Al5PSb4 [R3m], (11-20) surface, 6.4 Å film; N12 (remark: doubtful: it includes the strain energy of another functional's geometry); surface energy γ 0.57 J m⁻²
zinc-blende InAs [F-43m], B substituting for In, 6.25% B; HSE06; theoretical widest band gap in the vicinity of the Fermi level 0.444 eV; theoretical occupied-unoccupied gap 0.444 eV; vs observed: undoped InAs (F-43m): band gap 0.35 eV (bulk)
tantalum zinc nitride Ta3Zn2N [No. 213]; SevenNet-0 (machine-learned potential); polycrystalline shear modulus in the Voigt-Reuss-Hill approximation 71.27 GPa; VRH-averaged elastic modulus E 192.8 GPa; second-order elastic constant C11 287.6 GPa; second-order elastic constant C12 182.2 GPa; second-order elastic constant C44 87.23 GPa; ν_H 0.352
Mg2Hf2Pt3 [R3m], neutral Pt vacancy (site 1 of 3), 28-atom cell, from the pure elements; r2SCAN+D3(BJ)-ATM+SOC (remark: doubtful: it includes the strain energy of another functional's geometry); energy of formation 4.17 eV
lanthanum copper gallium germanide LaCu2GaGe [No. 129], (100) slab, 4.2 Å film; r2SCAN+SOC; DOS near E_F (about ±0.2 eV) 0.875 states/eV per atom
In5Al3P7Sb [No. 6]; DSH; theoretical widest band gap in the vicinity of the Fermi level 1.417 eV; theoretical occupied-unoccupied gap 1.417 eV
Au5CuSn6 [P-31m], (11-20) surface, 11.2 Å film; optPBE-vdW; DOS near E_F (about ±0.2 eV) 0.456 states/eV per atom
CsRbMg2Bi2 [P4mm], neutral Bi vacancy (site 1 of 2), 24-atom cell; r2SCAN; largest on-site spin moment 0.072 Bohr magnetons
niobium tin sulfide NbSn2S6, aluminum-for-tin substitution (Al_Sn) in a sheet, 1 in 8; r2SCAN; a 6.316 angstrom; separation of the outermost nuclei along the surface normal 2.858 angstrom; mean distance between the dopant and its 6 nearest neighbours 2.462 angstrom; relative variation of the area per atom -1.549 %
V-Fe compound V6Fe7 [No. 166], (10-11) slab, 3.9 Å film; r2SCAN+rVV10 (remark: doubtful); DOS near E_F (about ±0.2 eV) 0.757 states/eV per atom; electron spin polarization in an energy window around E_F -17.76 %; largest on-site spin moment 3.087 Bohr magnetons
SnGe6Si [No. 8], neutral germanium monovacancy (V_Ge) (site 1 of 12), 32-atom cell; HSE06; DOS near E_F (about ±0.4 eV) 0.115 states/eV per atom
CrAsTe [No. 198]; PBEsol; lowest Γ-point phonon frequency excluding acoustic modes (imaginary reported as negative) 82.99 1/cm
Pd5Cu5B2 [F-43m], neutral Pd vacancy (14-fold site), 24-atom cell; r2SCAN; DOS near E_F (about ±0.4 eV) 0.308 states/eV per atom
calcium arsenide CaAs2 [No. 11], bismuth-for-arsenic substitution (Bi_As) (site 2 of 2), 1 in 16; mBJ; theoretical occupied-unoccupied gap 0.000 eV
Ba-Ni-Al compound BaNi2Al9 [No. 191], silver-for-nickel substitution (Ag_Ni), 1 in 4; LAK (remark: doubtful: it includes the strain energy of another functional's geometry); ΔE_sub 3.22 eV
Ba-Sr-Ga compound Ba2SrGa [No. 123], rubidium-for-barium substitution (Rb_Ba), 1 in 16; PBEsol; DOS near E_F (about ±0.4 eV) 1.028 states/eV per atom